Calculations on an In atom (bonded to 5 O; 3.90 Å from the defect) at interstitial H (charge -1; as a hydroxyl; nearest metals Zn at 2.3 Å, Ga at 2.3 Å, Ga at 2.5 Å, Ga at 2.6 Å and Zn at 2.9 Å) in am-InGaZnO4 with r2SCAN (remark: such values missed their lab check, which had only other elements; a learned potential made the glass; it may ionize in a larger cell; metals trap two of the electrons, and in HSE06 such forms are almost never as stable as charge +1) yield a ¹¹⁵In quadrupole coupling C_Q (eQV_zz/h) of 299 MHz and an asymmetry η_Q of the quadrupole coupling tensor of 0.63.